Calculated properties

crystal	space group	system	theory	remark	result
zircon-type ZrSiO₄	-	La-P pair (LaZr–PSi), lowest-energy structure taken separately for each charge	r2SCAN	its two charges lie on unlike sites or axes; not checked against measurements	(0/−2) defect level above the top of the valence band 4.98 eV; rate of change with pressure of ET − EV for the (0/-2) level 23 meV/GPa; rate of change with pressure of EC − ET for the (0/-2) level 5 meV/GPa
wurtzite GaN	P6₃mc	Al-vacancy pair (AlGa–VGa), total spin moment of 2 μB in the +1 charge state and 3 μB in the 0 charge state, with a metastable structure in the +1 charge state	HISS	may be a broken-symmetry spin state; the spin is unsure; this method missed its lab check	(+1/0) defect level above the top of the valence band 1.23 eV; (+1/0) defect level below the bottom of the conduction band 2.83 eV
intralayer Fe interstitial in free-standing monolayer 1T-PtSe₂	-	-	rev-vdW-DF2	such values missed their lab check	(+1/0) defect level above the top of the valence band 0.27 eV; (+1/0) defect level below the bottom of the conduction band 1.03 eV; CTL (+1/0) w.r.t. vacuum -5.59 eV; (0/−1) defect level above the top of the valence band 1.14 eV; (0/−1) defect level below the bottom of the conduction band 0.16 eV; CTL (0/-1) w.r.t. vacuum -4.72 eV
palladium ad-atom on a free-standing GaS sheet one layer thick	-	-	r2SCAN+rVV10+SOC	such values missed their lab check	(+1/0) defect level above the top of the valence band 0.26 eV; (+1/0) defect level below the bottom of the conduction band 2.54 eV; CTL (+1/0) w.r.t. vacuum -6.23 eV
α-Al₂O₃	R-3c	Cl-vacancy pair (ClO–VAl), lowest-energy structure taken separately for each charge	r2SCAN	not checked against measurements	(−1/−2) defect level above the top of the valence band 1.42 eV; rate of change with pressure of ET − EV for the (-1/-2) level 13 meV/GPa; rate of change with pressure of EC − ET for the (-1/-2) level 37 meV/GPa
InGaZnO4	P2/m	vacancy of In next to interstitial H, with its cations ordered, on the In site with 6 O neighbours at a mean 2.19 Å, net spin 2 μB at charge +2 and 1 μB at charge +1	DD-r2SCAN	the same atoms are lower as another defect	(+2/+1) defect level above the top of the valence band 1.29 eV; (+2/+1) defect level below the bottom of the conduction band 2.79 eV
diamond cubic Si	Fd-3m	S-Se pair (SSi–SeSi), net spin moment: 0 μB for charge +2, 1 μB for charge +1	r2SCAN	this method missed its lab check	(+2/+1) defect level above the top of the valence band 0.43 eV; (+2/+1) defect level below the bottom of the conduction band 0.34 eV
sinoite (Si₂N₂O)	-	substitutional Bi impurity at the Si site (BiSi), lowest-energy structure taken separately for each charge	HSE06	a doubtful state; not checked against measurements	(0/−1) defect level above the top of the valence band 2.48 eV; rate of change with pressure of ET − EV for the (0/-1) level 27 meV/GPa; rate of change with pressure of EC − ET for the (0/-1) level 31 meV/GPa
monoclinic HfO2	P21/c	Nb on Hf's site next to interstitial H, in its lowest form at each charge	HSE06	not checked against measurements	(0/−1) defect level above the top of the valence band 4.26 eV; rate of change with pressure of ET − EV for the (0/-1) level 19 meV/GPa; rate of change with pressure of EC − ET for the (0/-1) level -18 meV/GPa
β-Si₃N₄	P6₃/m	Ge-P pair (GeSi–PSi), lowest-energy structure taken separately for each charge	r2SCAN	its two charges lie on unlike sites or axes; not checked against measurements	(+1/−1) defect level above the top of the valence band 3.27 eV; rate of change with pressure of ET − EV for the (+1/-1) level 16 meV/GPa; rate of change with pressure of EC − ET for the (+1/-1) level -2 meV/GPa
ordered In₀.₂₅Al₀.₇₅P	P-43m	substitutional Re impurity at the Al site (ReAl), chemically ordered alloy	HSE06	spin-orbit coupling matters here, and is left out; less sure for a partly filled d or f shell; a charge may not be stable; the host's gap may be too narrow	(+2/+1) defect level above the top of the valence band 0.27 eV; (+2/+1) defect level below the bottom of the conduction band 2.13 eV
hexagonal La₂O₃	-	substitutional Co impurity at the La site (CoLa), net spin moment: 6 μB for charge +2, 5 μB for charge +1	r2SCAN	the same atoms are lower as another defect; the spin is unsure; one charge would lose its carrier to a band; the host itself traps this carrier about as well; this method missed its lab check	(+2/+1) defect level above the top of the valence band -0.04 eV; (+2/+1) defect level below the bottom of the conduction band 4.26 eV
rhombohedral AlLaO₃	R-3c	substitutional W impurity at the La site (WLa)	r2SCAN with HSE06 band edges	spin-orbit coupling matters here, and is left out; less sure for a partly filled d or f shell; r2SCAN misplaces the host's 4f levels; the host's gap may be too narrow	(+3/+1) defect level above the top of the valence band 2.49 eV; (+3/+1) defect level below the bottom of the conduction band 2.83 eV; (+1/0) defect level above the top of the valence band 3.82 eV; (+1/0) defect level below the bottom of the conduction band 1.50 eV; (0/−1) defect level above the top of the valence band 4.72 eV; (0/−1) defect level below the bottom of the conduction band 0.60 eV
an extra Ni atom in densified amorphous SiO2	-	mean over cells' lowest sites	PBEsol on r2SCAN geometries	not checked against measurements; the glass is a bond-switching model	(+2/+1) defect level above the top of the valence band 1.16 eV
α-quartz SiO₂	P3₂21	As-C pair (AsSi–CO), net spin moment: 1 μB for charge +2, 0 μB for charge +1	DD-r2SCAN	it has rearranged away from the named sites; the same atoms are lower as another defect	(+2/+1) defect level above the top of the valence band 2.50 eV; (+2/+1) defect level below the bottom of the conduction band 8.08 eV
β-Ga₂O₃	C2/m	N-H pair (N_O–Hᵢ), on O bonded to 3 Ga at 1.87 Å on average, magnetization 0 μB per cell at charge +2 and 1 μB per cell at charge +1, not the lowest-energy form at charge +1	HISS	one charge is never the lowest (negative U); the pair isn't bound at some charges; this method missed its lab check	(+2/+1) defect level above the top of the valence band 1.87 eV; (+2/+1) defect level below the bottom of the conduction band 3.52 eV
ordered Mg₀.₂₅Zn₀.₇₅Se	P-43m	substitutional Mo impurity at the Mg site (MoMg), chemically ordered alloy	HSE06	less sure for a partly filled d or f shell; the host's gap may be too narrow	(+2/+1) defect level above the top of the valence band 1.02 eV; (+2/+1) defect level below the bottom of the conduction band 1.62 eV; (+1/0) defect level above the top of the valence band 1.64 eV; (+1/0) defect level below the bottom of the conduction band 1.00 eV
rutile GeO2	P42/mnm	Hg on Ge's site, net spin 1 μB at charge +1 and 2 μB at charge 0	HSE06	-	(+1/0) defect level above the top of the valence band 0.53 eV; (+1/0) defect level below the bottom of the conduction band 3.24 eV
ordered Ga₀.₅Al₀.₅Sb	P-4m2	substitutional Bi impurity at the Ga site (BiGa), chemically ordered alloy	r2SCAN+rVV10 with HSE06 band edges	spin-orbit coupling matters here, and is left out; a charge may not be stable	(+2/+1) defect level above the top of the valence band 0.09 eV; (+2/+1) defect level below the bottom of the conduction band 1.01 eV
ordered ZnSe₀.₂₅S₀.₇₅	P-43m	Al interstitial (Alᵢ), chemically ordered alloy	r2SCAN with HSE06 band edges	a lower state may be missing; an unsure finite-size correction; the host's gap may be too narrow; the guest may have taken a host atom's site	(+3/+1) defect level above the top of the valence band 1.67 eV; (+3/+1) defect level below the bottom of the conduction band 1.36 eV
luzonite-type Ga₀.₇₅Al₀.₂₅As	-	substitutional Mo impurity at the Al site (MoAl), chemically ordered alloy	r2SCAN with HSE06 band edges	less sure for a partly filled d or f shell	(+1/0) defect level above the top of the valence band 0.95 eV; (+1/0) defect level below the bottom of the conduction band 0.72 eV; (0/−1) defect level above the top of the valence band 1.31 eV; (0/−1) defect level below the bottom of the conduction band 0.36 eV
HfSiO4	I41/amd	Ni on Hf's site, net spin 2 μB at charge 0 and 3 μB at charge -1	HSE06	-	(0/−1) defect level above the top of the valence band 1.06 eV; (0/−1) defect level below the bottom of the conduction band 6.18 eV
wurtzite ZnO	-	substitutional Re impurity at the Zn site (ReZn), lowest-energy structure taken separately for each charge	HSEsol	not checked against measurements	(+3/+2) defect level above the top of the valence band 1.93 eV; rate of change with pressure of ET − EV for the (+3/+2) level -35 meV/GPa; rate of change with pressure of EC − ET for the (+3/+2) level 49 meV/GPa
Ti substitutional at the W site of freestanding single-layer 2H-WTe₂	-	-	HSE06	such values missed their lab check	(+1/0) defect level above the top of the valence band -0.06 eV; (+1/0) defect level below the bottom of the conduction band 1.59 eV; CTL (+1/0) w.r.t. vacuum -5.06 eV; (0/−1) defect level above the top of the valence band 0.59 eV; (0/−1) defect level below the bottom of the conduction band 0.93 eV; CTL (0/-1) w.r.t. vacuum -4.40 eV